DFT results

optB86b-vdW gives W-site Co in hP12-WB2 [No. 194] (1 in 16) a DOS near E_F (about ±0.4 eV) of 0.298 states/eV per atom.
DFT (PBEsol) predicts that a neutral N interstitial in Sr2Au3CuGa4 [C222] (30-atom cell) has a DOS near E_F (about ±0.4 eV) of 0.400 states/eV per atom.
BEEF-vdW predicts that a neutral Cu vacancy (site 2 of 3) in monoclinic LaNi6Cu6 [No. 12] (26-atom cell) has a DOS near E_F (about ±0.4 eV) of 0.882 states/eV per atom.
DFT (LDA) gives Sc2SbTe [P4/mmm] (remark: doubtful) a DOS near E_F (about ±0.4 eV) of 0.530 states/eV per atom.
HSE03 predicts that a neutral Si-on-As antisite in MgRh6SiAs3 [P-6m2] (33-atom cell) has a DOS near E_F (about ±0.4 eV) of 0.337 states/eV per atom.
hybrid DFT (HSE06) predicts that La-site Y in monoclinic LaRh2PtB [No. 10] (1 in 6) has a DOS near E_F (about ±0.4 eV) of 0.138 states/eV per atom.
rVV10 gives monoclinic ordered MoVS2.5Se1.5 [No. 6] a DOS near E_F (about ±0.4 eV) of 0.578 states/eV per atom.
DFT (r2SCAN) gives tetragonal Y4LuP5 [No. 87] a DOS near E_F (about ±0.4 eV) of 0.084 states/eV per atom.
DFT (PBEsol) gives tetragonal RhCoPd2As2 [No. 115] a DOS near E_F (about ±0.4 eV) of 0.263 states/eV per atom.
r2SCAN-L predicts that Ta-site Pb in tetragonal TaMoN [No. 129] (1 in 8) has a DOS near E_F (about ±0.4 eV) of 0.329 states/eV per atom.
hybrid DFT (HSE06) gives trigonal Nb3V2CN4 [No. 156] a DOS near E_F (about ±0.4 eV) of 0.280 states/eV per atom.
r2SCAN+SOC gives Hf-site Nb in orthorhombic Hf2ZrTaSi2 [No. 42] (1 in 12) a DOS near E_F (about ±0.4 eV) of 0.433 states/eV per atom.
TM gives a neutral Sc vacancy in cubic Mg2Sc6C [No. 225] (36-atom cell) a DOS near E_F (about ±0.4 eV) of 1.099 states/eV per atom.
DFT (LDA) predicts that Nb-site W in cubic NbO [No. 221] (16.7% W) has a DOS near E_F (about ±0.4 eV) of 0.466 states/eV per atom.
HSE06+D3(BJ) predicts that S-site I (site 4 of 4) in trigonal TaPt3S4Se4 [No. 156] (1 in 12) has a DOS near E_F (about ±0.4 eV) of 0.151 states/eV per atom.
DFT (r2SCAN) gives neutral antisite Hf on the Rh sublattice in Ti2Ni-type Hf2Rh (24-atom cell) a DOS near E_F (about ±0.4 eV) of 0.794 states/eV per atom.